DFT results

| compound | space group | system | method | remark | formation energy [eV per atom] |
|---|---|---|---|---|---|
| Tl2CdGeTe4 | I-42m | - | PET-MAD-S 1.6 (machine-learned potential) | - | -0.4 |
| Pd2GeSi | Pm | - | PET-OMat-S (machine-learned potential) | - | -0.4 |
| Sc5NiN6 | P-3m1 | - | DFT (PBEsol) | - | -1.6 |
| SnSi9 | Imm2 | - | DFT (PBE) | doubtful: it includes the strain energy of another functional's geometry | 0.1 |
| InAlPAs | P3m1 | - | PET-OMAD-S (machine-learned potential) | - | -0.3 |
| SrCaHf2O6 | Amm2 | - | SevenNet-0 (machine-learned potential) | - | -3.3 |
| GaInAsSb | R3m | - | PET-OMat-S (machine-learned potential) | - | -0.1 |
| CrNbSe2O10 | P4 | - | DFT (PBE) | doubtful: it includes the strain energy of another functional's geometry | -1.2 |
| Sc2GaN3 | P3m1 | P3m1 site ordering, fraction of unlike pairs = 17% | r2SCAN meta-GGA | - | -1.5 |
| AuCu7O4 | P2/m | - | MACE-MPA-0+D3(BJ) (machine-learned potential) | - | -0.3 |
| MgZnSiO4 | Imma | - | PBE+D3(BJ) | doubtful: it includes the strain energy of another functional's geometry | -2.4 |
| Co3Ag | P-6m2 | - | DFT (PBEsol) | - | 0.3 |
| Cd3Hg3Se2Te4 | P3m1 | - | DFT-LDA | doubtful: it includes the strain energy of another functional's geometry | -0.3 |
| Sc4PtZn | C2/m | - | DFT-LDA | - | -0.5 |
| BaCd2PAs | P4mm | - | PET-OMAD-S (machine-learned potential) | - | -0.5 |
| HfNbGe4 | F222 | - | DFT (PBE) | - | -0.4 |